Task: estimate the PET-OMat-S (machine-learned potential) result for Zn4PdPt5 in P4/mmm.
Answer: formation energy -0.47 eV atom⁻¹

Task: estimate the PET-OMAD-S (machine-learned potential) result for ZnCu2Sc3 in P4/mmm.
Answer: formation energy -0.31 eV atom⁻¹

Q: What does MACE-MPA-0 (machine-learned potential) give for Fe2Ru5Si in Pbam (remark: not the ground state)?
A: The formation energy is -0.07 eV atom⁻¹.

Q: What does mBEEF give for Ni3FeCo2 in P4/mmm (remark: doubtful: it includes the strain energy of another functional's geometry)?
A: The formation energy is -0.07 eV atom⁻¹.